DFT results

formula & space group & system & method & remark & result \\
\hline
rutile TaO$_{2}$ & - & (110) in-plane biaxial strain of -2.4% & optB88-vdW & - & D(E) averaged from about 0.2 eV below to about 0.2 eV above E$_{F}$ 0.347 states/eV per atom \\
ScPtAuCu & Pmmm & - & PBEsol+SOC & - & D(E) averaged from about 0.2 eV below to about 0.2 eV above E$_{F}$ 0.646 states/eV per atom \\
AuNi$_{2}$La$_{2}$ & #65 & - & HSE06 & - & D(E) averaged from about 0.2 eV below to about 0.2 eV above E$_{F}$ 0.559 states/eV per atom \\
TaAl5 & R32 & - & LDA & - & D(E) averaged from about 0.2 eV below to about 0.2 eV above E$_{F}$ 0.213 states/eV per atom \\
Pt$_{2}$BaP & #141 & (110) in-plane biaxial strain of +1.5% & PBEsol & - & D(E) averaged from about 0.2 eV below to about 0.2 eV above E$_{F}$ 0.344 states/eV per atom; E(ε) − E(0) 3.839 meV atom⁻¹; mean biaxial stress (tension positive) 1.617 GPa \\
ZrIr7 & Fm-3m & - & HSE06 & - & D(E) averaged from about 0.2 eV below to about 0.2 eV above E$_{F}$ 0.440 states/eV per atom \\
Cr$_{2}$ThGe$_{2}$ & #139 & under 2.5 GPa pressure & PBEsol & - & D(E) averaged from about 0.2 eV below to about 0.2 eV above E$_{F}$ 0.724 states/eV per atom; largest single-site spin moment (m$_{max}$) 2.238 μ_B \\
Mn2C & Pnnm & - & v2-sregTM & - & D(E) averaged from about 0.2 eV below to about 0.2 eV above E$_{F}$ 0.805 states/eV per atom; spin polarization near the Fermi level 28.00 %; largest single-site spin moment (m$_{max}$) 2.020 μ_B \\
FeMn$_{4}$Ta$_{5}$ & #123 & under 16 GPa pressure & r2SCAN & - & D(E) averaged from about 0.2 eV below to about 0.2 eV above E$_{F}$ 0.338 states/eV per atom; spin polarization near the Fermi level 43.29 %; largest single-site spin moment (m$_{max}$) 1.199 μ_B \\
PdHfZr$_{2}$Si$_{4}$ & #6 & uniaxial strain ε = +1.2% along [100] & revTPSS & - & D(E) averaged from about 0.2 eV below to about 0.2 eV above E$_{F}$ 0.502 states/eV per atom \\
Au$_{3}$Mn$_{2}$ & #139 & (001) in-plane biaxial strain of +2% & TM & - & D(E) averaged from about 0.2 eV below to about 0.2 eV above E$_{F}$ 0.388 states/eV per atom; spin polarization near the Fermi level -20.22 %; largest single-site spin moment (m$_{max}$) 3.908 μ_B \\
Ge$_{2}$Si$_{7}$C & #160 & - & HSE06 & - & D(E) averaged from about 0.2 eV below to about 0.2 eV above E$_{F}$ 0.020 states/eV per atom \\
Fe$_{2}$LaBaO$_{5}$ & #123 & AFM, alternating (001) planes & r2SCAN & - & D(E) averaged from about 0.2 eV below to about 0.2 eV above E$_{F}$ 0.386 states/eV per atom; spin polarization near the Fermi level 11.02 %; largest single-site spin moment (m$_{max}$) 3.714 μ_B \\
Ni$_{6}$FeW & #123 & - & r2SCAN & - & D(E) averaged from about 0.2 eV below to about 0.2 eV above E$_{F}$ 0.883 states/eV per atom; spin polarization near the Fermi level -5.41 %; largest single-site spin moment (m$_{max}$) 3.279 μ_B \\
AlSnFe & #107 & - & PBEsol & - & D(E) averaged from about 0.2 eV below to about 0.2 eV above E$_{F}$ 0.214 states/eV per atom; avg. Fermi velocity v$_{F}$ 5.428 10⁵ m/s; spin polarization near the Fermi level 75.67 %; largest single-site spin moment (m$_{max}$) 1.169 μ_B; magnetocrystalline anisotropy per atom (positive favours an easy axis over an easy plane) 0.030 meV atom⁻¹; MAE density (easy axis if positive) 0.316 MJ/m³ \\
SbAlPAs & #25 & - & PBEsol & - & D(E) averaged from about 0.2 eV below to about 0.2 eV above E$_{F}$ 0.246 states/eV per atom \\
NiPt$_{2}$Fe & #123 & - & LDA (VWN) & - & D(E) averaged from about 0.2 eV below to about 0.2 eV above E$_{F}$ 0.996 states/eV per atom; avg. Fermi velocity v$_{F}$ 2.931 10⁵ m/s; spin polarization near the Fermi level -55.84 %; largest single-site spin moment (m$_{max}$) 3.097 μ_B \\
Mo$_{3}$B$_{4}$ & #71 & cell parameters taken from Cr$_{3}$B$_{4}$ & r2SCAN+rVV10 & - & D(E) averaged from about 0.2 eV below to about 0.2 eV above E$_{F}$ 0.318 states/eV per atom \\
1T''-NbTe$_{2}$ & - & (010) in-plane biaxial strain of +1.5% & r2SCAN & - & D(E) averaged from about 0.2 eV below to about 0.2 eV above E$_{F}$ 0.421 states/eV per atom; E(ε) − E(0) 2.386 meV atom⁻¹; mean biaxial stress (tension positive) 0.992 GPa \\
Rb2MnI6 & Fm-3m & on the lattice of K2MnI6 & optB86b-vdW & - & D(E) averaged from about 0.2 eV below to about 0.2 eV above E$_{F}$ 0.366 states/eV per atom; spin polarization near the Fermi level 19.92 %; largest single-site spin moment (m$_{max}$) 3.279 μ_B \\
AuTa & #123 & - & mBEEF & - & D(E) averaged from about 0.2 eV below to about 0.2 eV above E$_{F}$ 0.609 states/eV per atom; avg. Fermi velocity v$_{F}$ 6.712 10⁵ m/s \\
Ba3BiO & Pm-3m & -1% biaxial strain in the (111) plane & HSE06 & - & D(E) averaged from about 0.2 eV below to about 0.2 eV above E$_{F}$ 0.479 states/eV per atom \\
Re3Si & Fm-3m & - & HSE06 & - & D(E) averaged from about 0.2 eV below to about 0.2 eV above E$_{F}$ 0.487 states/eV per atom; avg. Fermi velocity v$_{F}$ 4.624 10⁵ m/s; Hill shear modulus 66.47 GPa; aggregate Young's modulus Y (VRH) 187.6 GPa; elastic stiffness coefficient c$_{11}$ 444.7 GPa; elastic stiffness coefficient c$_{12}$ 304.6 GPa \\
Fe$_{2}$RuV & #123 & - & MS1 & doubtful & D(E) averaged from about 0.2 eV below to about 0.2 eV above E$_{F}$ 0.666 states/eV per atom; avg. Fermi velocity v$_{F}$ 3.857 10⁵ m/s; spin polarization near the Fermi level -37.31 %; largest single-site spin moment (m$_{max}$) 1.535 μ_B \\